* amorphous SiO2 with 4.1 OH per nm², reaction O-H* + HfCp(NMe2)3 → O-Hf(C5H5)(NMe2)2* + HNMe2 (HfCp(NMe2)3 = (cyclopentadienyl)tris(dimethylamido)hafnium) at a full inhibitor layer of methanesulfonic acid (bound by MeSO3H + OH* → CH3SO3* + H2O; 3.4 per nm²), less one molecule per cell,, 1.45 nm² cell: r2SCAN+rVV10 (remark: not checked against measurements; a spectator ligand has slipped on or left its metal; one patch of a glass that a learned potential made; the slab has a lower form) adsorbed-product state energy with respect to the isolated reactants -0.43 eV
* the gas-phase dissociation RuS3 → RuS2 + S: CCSD(T)//ωB97X-D3(BJ) (remark: not checked against measurements; some of this molecule's thresholds have a large triples correction; a ground state's spin is unsure) ΔE_diss(0 K) 4.09 eV
* gas-phase reaction WO2I2 → WO2I + I: optB88-vdW//PBE0-D3(BJ) (remark: not checked against measurements) reaction enthalpy Δ_rH at T = 298 K 317.9 kJ/mol
* amorphous In-Ga-Zn oxide (In:Ga:Zn = 1:1:4), O atom (neighbours Ga at 1.87 Å (which has 3 O), Zn at 2.02 Å (4 O), Zn at 2.03 Å (4 O), In at 2.16 Å (5 O); 2.84 Å from the defect) at an O vacancy holding one H (charge 0; as H on metal; the missing O was bonded to 1 Ga and 2 Zn; nearest metals Ga at 1.8 Å, Zn at 1.9 Å, Zn at 2.1 Å, Zn at 3.2 Å and Zn at 3.2 Å): HSE06 on r2SCAN geometries (remark: not checked against measurements; a learned potential made the glass; this form is never the stable one in HSE06) isotropic ¹⁷O hyperfine constant a_iso -41.2 MHz, principal value of A(¹⁷O) with the smallest magnitude -32.8 MHz, ¹⁷O hyperfine tensor eigenvalue of second-largest magnitude -33.2 MHz, largest-magnitude principal value of the ¹⁷O hyperfine tensor -57.7 MHz